Q: What does r²SCAN with spin–orbit coupling give for AsBaCdF (#129)?
A: The spin splitting of the valence band is 0.00 meV, the linear-in-k valence-band spin-splitting parameter is 0.00 eV Å, the spin-splitting energy ΔE (CB) is 0.00 meV and the spin-splitting coefficient α_CB is 0.00 eV Å.

Q: What does r²SCAN give for CF₂ScY (#156)?
A: The linear pressure coefficient of E_g is 3.0 meV/GPa, the calculated band-gap deformation potential dE_g/d ln V is -0.37 eV, the calculated hydrostatic deformation potential of the lowest direct gap (dE/d ln V) is -0.21 eV and the bulk modulus is 122 GPa.

Task: estimate the r²SCAN shifted to the HSE06 gap result for Be₂Cm₂GeO₇ (#113).
Answer: long-wavelength index of refraction 1.91, high-frequency dielectric constant ε_∞ 3.65, index of refraction at 589 nm 1.94, birefringence Δn at long wavelengths 0.037, birefringence at a wavelength of 589 nm 0.040 and Abbe number 51

Task: estimate the r²SCAN+rVV10 result for BiInS3 (Ama2).
Answer: hole DOS mass m_dh 2.5 mₑ, N_v at 300 K 9.9e+19 cm^-3 and energy separation between the two highest valence bands 0.24 eV